Computed values

Formula	Symmetry	Method	Mean bond length between the S site and its 4 nearest neighbours [Å]
MgBeS4	P21/c, No. 14	PBE	2.378
Cd3HgS4	Pm	PBE	2.577
Mg3CdZn4S8	Pm, No. 6	PBE	2.427
Cd5Zn3S8	Cm	PBE	2.492
MoReC2S2	P2/m, No. 10	LDA	2.382